Computed values

Task: estimate the r²SCAN result for RhFe<sub>7</sub>N<sub>2</sub> (Fm-3m).
Answer: net moment 2.01 μB/atom

Q: What does r2SCAN+U+rVV10 give for Mn<sub>2</sub>Rb<sub>3</sub>F<sub>7</sub> (I4/mmm)?
A: The net moment is 0.00 μB/atom.